{"compound": "cubic IrAl", "space_group": "Pm3̄m", "system": "aluminum-site niobium (Nb_Al)", "method": "r2SCAN", "remark": "not checked against measurements; the ideal crystal is unstable in this method; may not be converged with the cell's size", "solution energy of Nb relative to bulk Nb and bulk Al [eV]": 2.39}
{"compound": "rhombohedral LaAlO3", "space_group": "R-3c", "system": "Sc on Al's site, net spin 1 μB at charge +1 and 0 μB at charge 0", "method": "DD-r2SCAN", "remark": "such values missed their lab check", "vertical emission energy for radiative electron capture at charge state +1 [eV]": 4.39, "vertical optical transition energy for hole ionization at q = +1 [eV]": 1.86}
{"compound": "ordered Hf₀.₅Zr₀.₅O₂", "space_group": "Pc", "system": "hafnium-site rhodium (Rh_Hf), polar orthorhombic, layer-by-layer Hf/Zr ordering on (001), defect charge 0, total spin 1/2, defect point group ≈ C1", "method": "HSE06", "total hafnium spin population [electrons]": 0.00, "total oxygen spin population [electrons]": 0.27, "total rhodium spin population [electrons]": 0.71, "total zirconium spin population [electrons]": 0.01}
{"compound": "amorphous oxide with a metal composition of In:Ga:Zn = 1:1:2", "system": "Zn atom (bonded to 4 O; 2.86 Å from the defect) at an O vacancy holding two H (charge +2; as one H on metal and a hydroxyl; the missing O was bonded to 1 Ga and 2 Zn; nearest metals Ga at 1.9 Å, Zn at 2.0 Å, Zn at 2.5 Å, Ga at 3.3 Å and Zn at 3.4 Å)", "method": "r2SCAN", "remark": "not checked against measurements; a learned potential made the glass; without the cell's charged background, about 0.2 eV higher per unit of positive charge; with the core hole its sign may differ", "ΔE_B(Zn 1s, initial state) with respect to the pristine-film Zn average [eV]": 0.12, "Zn 1s binding energy shift in the initial-state approximation, relative to the same atom without the defect [eV]": 0.19}
{"compound": "Co₂(CO)₈/SiH₄ thermal ALD of CoSi₂ (Co₂(CO)₈ dosed first) on Si-terminated CoSi₂(111)", "system": "doses: 10 Pa for 2 s then 100 Pa for 10 s, with 5 s purges", "method": "a mean-field microkinetic model on optB88-vdW//rev-vdW-DF2 (worse than guessing on published processes)", "remark": "this model missed its lab check; growth from the precursor alone may be false; the model has no sink for the precursor's carbon, so any that stays limits growth; self-limited growth, with solid SiC favoured", "net Co GPC at 300 °C [atoms/nm²]": 4.0, "net Si GPC at 300 °C [atoms/nm²]": 8.0}
{"compound": "gaseous In(SH)2", "system": "name: bis(sulfanyl)indium", "method": "G0W0@ωB97X-D3(BJ)//ωB97X-D3(BJ)", "remark": "not checked against measurements", "binding energy of occupied level 7, counted from the highest, with levels of like energy grouped [eV]": 12.9, "binding energy of occupied level 8, counted from the highest, with levels of like energy grouped [eV]": 13.6, "binding energy of occupied level 9, counted from the highest, with levels of like energy grouped [eV]": 14.5, "binding energy of occupied level 10, counted from the highest, with levels of like energy grouped [eV]": 21.8, "binding energy of occupied level 11, counted from the highest, with levels of like energy grouped [eV]": 22.1, "binding energy of occupied level 12, counted from the highest, with levels of like energy grouped [eV]": 25.0}
{"compound": "amorphous In-Zn oxide (In:Zn = 5:1)", "system": "O atom (bonded to 3 In and 1 Zn at 2.11 to 2.39 Å), defect-free, quenched sample 5", "method": "HSE06 on r2SCAN geometries", "remark": "such values missed their lab check; a learned potential made the glass", "oxygen-17 quadrupolar coupling C_Q [MHz]": -3.09}
{"compound": "(101) face of alpha-cristobalite SiO₂ carrying 4.9 hydroxyls per square nanometre as single silanols", "system": "C atom (in C6H17N3Zr; bonded to 3 H and N; one of 5 alike) of the adsorbed product of the step O-Zr(NMe2)3* + O → O-Zr(NMe2)2(NMeCH2)* + OH (earlier: Zr(NMe2)4 binds at O-H and loses NMe2 as HNMe2), coverage = 0.61/nm2", "method": "HSE06 ΔSCF on r2SCAN+rVV10 geometries", "remark": "not checked against measurements; the product may have lower forms", "C 1s core-level binding-energy shift relative to C bonded to 3 H and N in gaseous Zr(NMe2)4, averaged over 8 such atoms [eV]": -0.18}
{"compound": "amorphous oxide with a metal composition of In:Ga:Zn = 2:1:1", "system": "O atom (bonded to 1 Ga and 2 Zn; 3.40 Å from the defect) at interstitial H (charge -1; as a hydroxyl; nearest metals Zn at 2.6 Å, In at 2.7 Å, In at 3.0 Å, In at 3.1 Å and In at 3.1 Å)", "method": "HSE06 on r2SCAN geometries", "remark": "such values missed their lab check; a learned potential made the glass; metals trap two of the electrons, and in HSE06 such forms are almost never as stable as charge +1; includes a lasting rearrangement of the glass", "oxygen-17 quadrupolar coupling C_Q [MHz]": 5.49}
{"compound": "hexagonal TaB₂", "space_group": "P6/mmm", "system": "vacancy-mediated antimony diffusion, Ta-site substitutional–vacancy pair, vacancy also on the Ta site", "method": "optB86b-vdW on r2SCAN geometries", "remark": "the same calculation in r2SCAN missed its lab check", "activation energy of diffusion at a fixed vacancy concentration [eV]": 5.04}
{"compound": "amorphous oxide with a metal composition of In:Ga:Zn = 3:1:1", "system": "O atom (bonded to 1 In and 3 Zn; 3.20 Å from the defect) at an O vacancy (charge 0; the missing O was bonded to 2 In and 2 Zn; nearest metals Zn at 1.6 Å, Zn at 1.8 Å, In at 1.8 Å, In at 2.5 Å and Zn at 3.7 Å)", "method": "HSE06 on r2SCAN geometries", "remark": "such values missed their lab check; a learned potential made the glass", "oxygen-17 quadrupolar coupling C_Q [MHz]": -1.29}
{"compound": "cubic Au", "space_group": "Fm3̄m", "system": "cleavage along a (111) plane doped with Ni at Au sites, nickel sheet concentration 3.39/nm², equivalent to 1 in every 4 primitive planar cells, neutral supercell, split at an interlayer distance of 2.38 Å and then relaxed, Ni on the exposed face", "method": "r2SCAN", "vacuum work function (of the face with Ni) [eV]": 4.98}
{"compound": "clean In₀.₅Ga₀.₅As(110)", "system": "recoil ejection of In from the surface, kick 25° from the outward normal at a random open azimuth to the In atom with 3 In-As bonds to the surface, 0.71 Å below the highest atom, 1.46 nm² cell at 0 K, single trajectory after a 6.46 eV recoil", "method": "r2SCAN molecular dynamics", "instantaneous restoring force experienced by In at time 160.41 fs [eV/Å]": 0.75, "instantaneous restoring force experienced by In at time 194.37 fs [eV/Å]": 0.70, "instantaneous restoring force experienced by In at time 231.06 fs [eV/Å]": 0.37, "instantaneous restoring force experienced by In at time 269.48 fs [eV/Å]": 0.12}
{"compound": "the reaction Ir(CH2CHCHCH2)* → Ir(CH2CHCHCH)* + H* on Ir(100)", "method": "rev-vdW-DF2", "remark": "this method puts whole depositions too far uphill", "Δ_rE for separately adsorbed species [eV]": -0.11}
{"compound": "tetragonal TiAl₃", "space_group": "I4/mmm", "system": "sulfur hopping between interstitial positions, along the fastest axis, parallel to the (001) plane, H₂S and H₂ partial pressures of 1 bar each, dilute-solution approximation, compound formation neglected", "method": "RPBE + harmonic transition-state theory on rescaled r2SCAN geometries and vibrations", "remark": "not checked against measurements; one saddle of the network is mostly a move of host atoms, with an assumed prefactor", "log10 permeability in atoms/(m·s) at 100 °C": -19.9, "log10 permeability in atoms/(m·s) at 400 °C": -2.4, "log10 permeability in atoms/(m·s) at 800 °C": 5.8}
{"compound": "Si dangling bond with three N back-bonds plus an added F atom near the interface between Si₃N₄ and the polar faces of Al₀.₂₅Ga₀.₇₅N", "system": "1.0 Å into amorphous Si₃N₄ from interface 2 (N face, (0001̄), of Al₀.₂₅Ga₀.₇₅N)", "method": "HSE06", "remark": "one site in one model; a metastable level; the glass itself may hold the carrier; a lower structure may be missing; the carrier is trapped on other atoms nearby; this method missed its lab check", "defect transition level (+1/0) above E_V of Al₀.₂₅Ga₀.₇₅N [eV]": 0.80}
{"compound": "the reaction NiCp(NO)* → Ni(Cp)* + NO* on Ni-terminated δ-Ni2Si(100) (axes b < a < c) precovered with 7.6 H per nm²", "system": "1.05 nm² cell", "method": "optB88-vdW//rev-vdW-DF2", "remark": "the same calculation in rev-vdW-DF2 missed its lab check on clean surfaces' barriers; the layer rearranges into a higher form than its reference, and a lower one may exist", "forward activation barrier from the adsorbed reactant [eV]": 0.58, "apparent activation energy relative to the gas-phase reactant [eV]": -1.83, "change in transition-state energy from the clean surface, with both energies relative to the gas [eV]": 0.44}
{"compound": "mixed H/Cl-terminated Ge(110), made from the one-H-per-top-Ge-atom surface by replacing 2.2 H per nm² with Cl", "system": "surface unit cell of 1.36 nm²", "method": "r2SCAN+rVV10", "q_Ge from Bader analysis before modification, averaged over surface Ge that will bond to 1 added Cl [e]": 0.31, "mean net atomic charge (Bader) after modification, surface Ge with 1 added Cl neighbors [e]": 0.45, "average initial length of the Ge–Ge back bonds left unbroken by the modification, for surface Ge atoms that bond to 1 added Cl [Å]": 2.433, "mean d(Ge–Ge) of intact back bonds, post-modification, surface Ge with 1 added Cl [Å]": 2.435}
{"compound": "gaseous Zr(NMe2)3(OSiH3)", "system": "name: tris(dimethylamido)(siloxo)zirconium", "method": "binary-encounter-Bethe (BEB) theory on Hartree-Fock orbitals with an ωB97M-V threshold", "remark": "not checked against measurements", "total ionization cross section at an incident electron energy of 8 eV [Å²]": 0.0156, "total ionization cross section at an incident electron energy of 10 eV [Å²]": 0.922, "total ionization cross section at an incident electron energy of 12 eV [Å²]": 2.00, "total ionization cross section at an incident electron energy of 15 eV [Å²]": 4.69, "total ionization cross section at an incident electron energy of 20 eV [Å²]": 11.5, "total ionization cross section at an incident electron energy of 30 eV [Å²]": 21.8}
{"compound": "amorphous In-Ga-Zn oxide (In:Ga:Zn = 1:3:2)", "system": "O atom (bonded to 1 In, 1 Ga and 1 Zn; 3.25 Å from the defect) at interstitial H (charge -1; as a hydroxyl; nearest metals Zn at 2.7 Å, Ga at 2.7 Å, Ga at 2.9 Å, In at 2.9 Å and Ga at 3.2 Å)", "method": "HSE06 on r2SCAN geometries", "remark": "such values missed their lab check; a learned potential made the glass; metals trap two of the electrons, and in HSE06 such forms are almost never as stable as charge +1", "oxygen-17 quadrupolar coupling C_Q [MHz]": 5.27}
{"compound": "hydroxylated α-Al₂O₃(0001) termination with 15.3 μ-OH/nm²", "system": "surface O atom (bonded to 2 Al, and to Al of the adsorbate; accepting an H bond from O; level with the adsorbate-free surface's top heavy atom) beside the adsorbed product of the step O-AlMe(OiPr)* + O3 → O-AlMe(OCMe2-OOOH)* (earlier: AlMe2(OiPr) monomer binds at O-H and loses Me as CH4), coverage = 0.73/nm2", "method": "r2SCAN+rVV10", "remark": "the product may have lower forms", "shortest O–Al bond [Å]": 1.80, "maximum O–Al bond length [Å]": 1.92, "interatomic distance of the O-Al bond (substrate to adsorbate) [Å]": 1.77, "r(H···A) as hydrogen-bond acceptor from O–H [Å]": 2.21}
{"compound": "N₂H₄* → NH₂NH* + H* step on ruthenium(101̄5) carrying 1.2 preadsorbed 1,3-cyclohexadiene (chd) molecules per nm²", "system": "1.69 nm² cell, chd: 1,3-cyclohexadiene", "method": "harmonic transition-state theory on rev-vdW-DF2", "remark": "this method missed its lab check on clean surfaces' barriers; any barrier to entering the layer is left out", "log10 of the reactive sticking coefficient at 300 °C, neglecting site blocking by the layer": 0.0}
{"compound": "cubic RuAl", "space_group": "Pm3̄m", "system": "substrate-free layer, 1.12 nm thick, parallel to the (111) plane, 13 atomic layers, Al-terminated on both sides, ordered H adlayer of 6.5 atoms/nm² on the top surface, T = 300 K, transport along [101̄], projected onto atomic spheres", "method": "r2SCAN", "layer-resolved ballistic conductance fraction (layer 3 from the top, Al plane) [%]": 0.8}
{"compound": "cubic ordered Ga₀.₈₇₅Al₀.₁₂₅As", "space_group": "F4̄3m", "system": "gallium-site calcium (Ca_Ga), ordered alloy, 24g site, 4 As neighbours at a mean 2.46 Å", "method": "DD-RSH-CAM", "remark": "this method missed its lab check", "highest stable charge state [e]": 0.00, "lowest stable charge state q [e]": -1}